Simulation summary

* an O vacancy with added N near the interface of amorphous Al2O3 on amorphous SiO2, 0.6 Å into the amorphous Al2O3 from interface 1: HISS (remark: one site in one model; shallow levels aren't counted; includes a wider rearrangement of the stack) stable charge state at the VBM of amorphous Al<sub>2</sub>O<sub>3</sub> 2 e, most stable charge state when E<sub>F</sub> lies at the CBM of a-Al<sub>2</sub>O<sub>3</sub> -1 e